{"formula": "TlCu2VTe4", "sg": "Cc", "xc": "r2SCAN+rVV10", "E_form [eV atom⁻¹]": -0.27}
{"formula": "TaPt2", "sg": "Immm", "case": "(101) surface", "xc": "r²SCAN", "electron work function [eV]": 4.96}
{"formula": "aluminum nitride", "sg": "Fm-3m", "lab value": "bulk modulus 221 GPa (rock-salt, high-pressure phase, zero-pressure value, energy-dispersive XRD)", "xc": "r²SCAN", "K0 [GPa]": 276}
{"formula": "K2Na2BeP2", "sg": "R-3m", "xc": "r²SCAN", "crystallographic density Dx [g/cm^3]": 1.66, "formation energy with respect to competing phases [meV/atom]": 27, "cohesive energy [eV atom⁻¹]": 2.56}
{"formula": "Cs4Te3SeS2", "sg": "Pm", "xc": "r2SCAN+rVV10", "crystallographic density Dx [g/cm^3]": 4.67, "formation energy with respect to competing phases [meV/atom]": 31, "cohesive energy [eV atom⁻¹]": 2.93}
{"formula": "Pt2ZrO6", "sg": "P42/mnm", "xc": "HSE", "calculated direct gap Eg^dir [eV]": 2.31}
{"formula": "SnGeO4", "sg": "Cmmm", "xc": "r2SCAN+rVV10", "cell volume per atom [A^3/atom]": 10.6}
{"formula": "Zr2Ta2O9", "sg": "Pm", "xc": "HSE", "E_form [eV atom⁻¹]": -3.23}